When Y<sub>6</sub>AuBi<sub>2</sub> in P-62m, hexagonal is calculated with r2SCAN+rVV10, the total spin mag. moment incl. SO coupling is 5.11 μB per formula unit.
When NbNi<sub>2</sub>Cu in Pmmn, orthorhombic is calculated with r²SCAN (remark: metallic, and in good metals electrons carry most of the heat), the B/G is 3.13, the speed of sound (longitudinal) is 5.76 km/s, the transverse acoustic velocity is 2.73 km/s, the average speed of sound is 3.07 km/s, the Debye temperature (Θ<sub>D</sub>) is 395 K and the minimum lattice contribution to the thermal conductivity is 1.2 W/m-K.
We ran r²SCAN on Ag5In in C2/m and found that its reflectivity at 450 nm is 66 %, its reflectivity at 550 nm is 74 %, its reflectivity at 633 nm is 86 % and its reflectivity at 650 nm is 87 %.
We ran HSE06 on CrVMoO7 in P-1 and found that its theoretical smallest direct gap is 3.80 eV.
We ran r²SCAN on TaPt<sub>3</sub> in Pmmn, orthorhombic and found that its mean Ta Bader volume is 11.7 Å³ and its mean Pt Bader volume is 16.9 Å³.
When CsCl<sub>5</sub> in C2/m, monoclinic is calculated with HSE06, the theoretical bandgap is 3.50 eV.
We ran r2SCAN+rVV10 on Y8CAs3Te3 in R-3m and found that its E<sub>f</sub> is -1.43 eV/atom.
We ran r2SCAN+rVV10 on Cs4P3 in Cmcm and found that its mean Cs Bader volume is 37.8 Å³ and its mean P Bader volume is 34.8 Å³.
When Sc<sub>2</sub>Zr<sub>4</sub>Ge<sub>3</sub>C<sub>3</sub> in C2/c, monoclinic is calculated with r²SCAN, the 2p orbital population per C atom (occupied states) is 3.3 and the centre of gravity of the occupied C 2p states with respect to the Fermi energy is -2.95 eV.
When Ag<sub>2</sub>Sb in C2/m, monoclinic is calculated with r²SCAN, the average net Bader charge per Ag atom is 0.01 e and the average net Bader charge per Sb atom is -0.03 e.
We ran r²SCAN on Ni<sub>2</sub>IrZn<sub>8</sub> in Cmmm, orthorhombic and found that its E<sub>f</sub> is -0.17 eV/atom.
We ran r2SCAN+U on RaNi<sub>3</sub>V<sub>2</sub>O<sub>8</sub>(OH)<sub>2</sub> in R-3m, rhombohedral and found that its vanadium electric field gradient (V<sub>zz</sub>) is -0.83 ×10²¹ V/m², its EFG asymmetry parameter η at the V site is 0.04, its magnitude of the V quadrupole coupling constant is 1.05 MHz, its highest V NQR frequency is 0.225 MHz, its hydrogen electric field gradient (V<sub>zz</sub>) is 3.34 ×10²¹ V/m² and its EFG asymmetry parameter η at the H site is 0.00.